Calculated properties

At the rev-vdW-DF2 level, ZnCdAt₄ (I4̄) (superlattice with 1/1 periodicity) (remark: doubtful: the pseudopotential, basis or grid may have caused an error) shows a maximum phonon frequency at Γ (simulation cell) of 136.1 cm-1. According to DFT-r2SCAN, VInF₃ (Pm3̄m) (biaxially strained by -3% in the (111) plane) has a maximum phonon frequency at Γ (simulation cell) of 508.8 cm-1, a maximum atom-resolved spin moment of 2.394 Bohr magnetons, a strain energy Es of 6.394 meV/atom and a half-trace of the in-plane stress tensor (compression negative) of -2.399 GPa. According to DFT-PBEsol, ZnIn₃PTeSe₃ (P1) has a maximum phonon frequency at Γ (simulation cell) of 327.4 cm-1 and a mixing energy relative to ZnIn₃PTe₄ and ZnIn₃PSe₄ in the P1 structure of 4.402 meV/atom. According to SevenNet-l3i5 (machine-learned potential), Nb₃VAu₂ (P1) (remark: doubtful: it relaxed to a cell whose proportions differ from the given one's by over 8%) has a maximum phonon frequency at Γ (simulation cell) of 219.0 cm-1 and a mixing energy relative to V₂Au and Nb₂Au in the C2/m structure of -25.95 meV/atom. At the DFT-PBEsol level, KICl (P1) shows a maximum phonon frequency at Γ (simulation cell) of 274.9 cm-1 and a mixing energy relative to KCl₂ and KI₂ in the C2/m structure of -20.71 meV/atom. According to DFT-PBEsol, KNaCu₂Se₂ (P3̄m1) has a maximum phonon frequency at Γ (simulation cell) of 225.4 cm-1. At the PET-OMat-S (machine-learned potential) level, Sb₂InGaS₆ (R3) shows a maximum phonon frequency at Γ (simulation cell) of 311.3 cm-1. According to PET-OMat-S (machine-learned potential), Ga3AlSb4 (Amm2) has a maximum phonon frequency at Γ (simulation cell) of 311.4 cm-1. At the PET-MAD-S 1.6 (machine-learned potential) level, KRbAg2Se2 (P4mm) shows a maximum phonon frequency at Γ (simulation cell) of 140.9 cm-1 and a mixing energy relative to KAgSe and RbAgSe in the P4/nmm structure of 3.909 meV/atom. At the PET-OMat-S (machine-learned potential) level, MgZn3Te4 (P-42m) (on the lattice of MnZn3Te4) shows a maximum phonon frequency at Γ (simulation cell) of 273.7 cm-1. According to DFT-r2SCAN, LiN₃ (C2/m) has a maximum phonon frequency at Γ (simulation cell) of 2213 cm-1. According to MACE-MPA-0 (machine-learned potential), Ag2Ga2TeSe3 (C2) has a maximum phonon frequency at Γ (simulation cell) of 209.8 cm-1. At the PET-MAD-S 1.6 (machine-learned potential) level, RbTlIn₂Se₂ (P1̄) shows a maximum phonon frequency at Γ (simulation cell) of 179.0 cm-1. At the DFT-r2SCAN level, zinc-blende GaN (F-43m) shows a maximum phonon frequency at Γ (simulation cell) of 551.2 cm-1. According to DFT-HSE06, Mg3Cd5C4 (P-43m) has a maximum phonon frequency at Γ (simulation cell) of 486.4 cm-1. According to DFT-PBEsol, Mg₃BeO₄ (P6₃mc) has a maximum phonon frequency at Γ (simulation cell) of 748.5 cm-1, a mixing energy relative to BeO and MgO in the P63mc structure of 57.69 meV/atom and a directionally averaged hole effective mass (harmonic mean) of 1.066 m₀. At the rev-vdW-DF2 level, SrH₂Se₂ (C2/m) shows a maximum phonon frequency at Γ (simulation cell) of 2271 cm-1. At the DFT-HSE06 level, La₂Lu₂S₄TeSe (C2) shows a maximum phonon frequency at Γ (simulation cell) of 323.1 cm-1. At the PET-OMAD-S (machine-learned potential) level, GaAl₂PAs₂ (Imm2) shows a maximum phonon frequency at Γ (simulation cell) of 417.6 cm-1. At the DFT-PBEsol level, Zr₃SnO₈ (Cm) shows a maximum phonon frequency at Γ (simulation cell) of 823.1 cm-1 and a mixing energy relative to SnO₂ and ZrO₂ in the C2/m structure of -2.642 meV/atom. At the DFT-r2SCAN level, Hf₂Nb₅VS₁₂ (P1) shows a maximum phonon frequency at Γ (simulation cell) of 425.5 cm-1 and a mixing energy relative to HfNb₃S₆ and HfV₃S₆ in the R3̄ structure of 4.053 meV/atom. According to DFT-HSE06, Rb₂MnI₄ (I4/mmm) ((001) in-plane biaxial strain of -2.25%, no out-of-plane cell relaxation) has a maximum phonon frequency at Γ (simulation cell) of 163.7 cm-1, a maximum atom-resolved spin moment of 4.636 Bohr magnetons, a strain energy Es of 4.489 meV/atom and a half-trace of the in-plane stress tensor (compression negative) of -0.773 GPa. At the MACE-MPA-0 (machine-learned potential) level, Al₅NAs₄ (Imm2) shows a maximum phonon frequency at Γ (simulation cell) of 597.5 cm-1. At the HSE06+D3 level, HfBr₄ (P2/c) shows a maximum phonon frequency at Γ (simulation cell) of 254.2 cm-1.